tetragonal TaW$_6$(0 0 1) surface in #139, 11.1 Å slab by r2SCAN -> DOS near E$_F$ (about ±0.2 eV) 0.980 states/eV per atom
cubic RuRhAlSi in #216 by PBEsol -> DOS near E$_F$ (about ±0.2 eV) 0.300 states/eV per atom, ⟨v$_F$⟩ 4.014 10⁵ m/s, Hill shear modulus 101.5 GPa, VRH Young's modulus 267.2 GPa, elastic stiffness coefficient c$_{11}$ 390.5 GPa, elastic stiffness coefficient c$_{12}$ 167.2 GPa
tetragonal Sc$_3$BiTe$_2$ in #139 by r2SCAN+D3(BJ)-ATM -> DOS near E$_F$ (about ±0.2 eV) 0.623 states/eV per atom
tetragonal Sc$_2$PdAu in #123 by HSE06 (remark: doubtful) -> DOS near E$_F$ (about ±0.2 eV) 0.511 states/eV per atom
tetragonal Mg$_2$Y$_3$Sc(1 0 1) surface in #123, 3.5 Å slab by PBEsol -> DOS near E$_F$ (about ±0.2 eV) 2.544 states/eV per atom
Ni3In in Pm-3m, (311) surface, 6.7 Å film by PBEsol -> DOS near E$_F$ (about ±0.2 eV) 1.213 states/eV per atom, spin polarization P close to the Fermi level -47.04 %, largest local magnetic moment (spin contribution) 0.417 μB
monoclinic Y$_6$Bi$_5$Te(0 1 0) surface in #12, 13.2 Å slab by r2SCAN -> DOS near E$_F$ (about ±0.2 eV) 0.342 states/eV per atom
trigonal Ti$_2$Co$_3$Ga(10$\bar{1}$0) surface in #164, 3.5 Å slab by PBEsol -> DOS near E$_F$ (about ±0.2 eV) 1.035 states/eV per atom, largest local magnetic moment (spin contribution) 0.000 μB
Sc3Ru2Co, (110) film, about 9 Å thick ({110} on the underlying cubic axes), with Mg for the outermost Co by HSE06 -> DOS near E$_F$ (about ±0.2 eV) 0.648 states/eV per atom
orthorhombic Fe$_2$Pd$_6$Cu(1 0 0) surface in #69, 5.8 Å slab by HSE06 -> DOS near E$_F$ (about ±0.2 eV) 0.339 states/eV per atom, largest local magnetic moment (spin contribution) 3.824 μB
tetragonal AgCuAl$_3$(1 1 0) surface in #107, 4.0 Å slab by r2SCAN (remark: doubtful) -> DOS near E$_F$ (about ±0.2 eV) 0.416 states/eV per atom
tetragonal Ti$_3$FeIr$_2$(1 0 1) surface in #123, 14.0 Å slab by HSE06 -> DOS near E$_F$ (about ±0.2 eV) 0.368 states/eV per atom
hexagonal Sc$_3$Ru$_2$PdIn$_3$ in #189 by PBEsol -> DOS near E$_F$ (about ±0.2 eV) 0.785 states/eV per atom, Hill shear modulus 26.79 GPa, VRH Young's modulus 74.72 GPa, elastic stiffness coefficient c$_{11}$ 161.6 GPa, elastic stiffness coefficient c$_{12}$ 132.0 GPa, elastic stiffness coefficient c$_{13}$ 98.54 GPa
monoclinic Pd$_8$Au$_3$(1 0 0) surface in #12, 8.5 Å slab by LDA -> DOS near E$_F$ (about ±0.2 eV) 1.563 states/eV per atom
Hf2B3 in Cmcm, (100) surface, 6.9 Å film by HSEsol -> DOS near E$_F$ (about ±0.2 eV) 0.405 states/eV per atom
rhombohedral NbMo$_6$ in #166 by PBEsol -> DOS near E$_F$ (about ±0.2 eV) 0.517 states/eV per atom
NbO, (110) surface slab, thickness ~10 Å, W replacing the outermost Nb atoms by PBEsol -> DOS near E$_F$ (about ±0.2 eV) 0.622 states/eV per atom
tetragonal SrPtGe$_3$(1 0 0) surface in #107, 9.0 Å slab by PBEsol (remark: doubtful) -> DOS near E$_F$ (about ±0.2 eV) 0.374 states/eV per atom
rhombohedral PdAu$_2$Zn$_2$(0001) surface in #166, 9.5 Å slab by HSE06 (remark: doubtful) -> DOS near E$_F$ (about ±0.2 eV) 0.198 states/eV per atom
Pt6Ag5 in C2/m, (100) surface, 22.1 Å film by HSE06 -> DOS near E$_F$ (about ±0.2 eV) 0.472 states/eV per atom
CoPt, (10$\bar{1}$0) surface slab, thickness ~9 Å, Al replacing the outermost Pt atoms by HSE03 -> DOS near E$_F$ (about ±0.2 eV) 0.389 states/eV per atom, spin polarization P close to the Fermi level -13.77 %, largest local magnetic moment (spin contribution) 2.332 μB
rhombohedral YSc$_3$Ni$_4$(10$\bar{1}$0) surface in #166, 5.1 Å slab by r2SCAN -> DOS near E$_F$ (about ±0.2 eV) 0.799 states/eV per atom
rhombohedral Pt$_2$CuZn(11$\bar{2}$0) surface in #166, 5.5 Å slab by r2SCAN -> DOS near E$_F$ (about ±0.2 eV) 0.535 states/eV per atom
tetragonal MnFeAl$_4$ in #123 by TM -> DOS near E$_F$ (about ±0.2 eV) 0.250 states/eV per atom, spin polarization P close to the Fermi level -82.89 %, largest local magnetic moment (spin contribution) 1.122 μB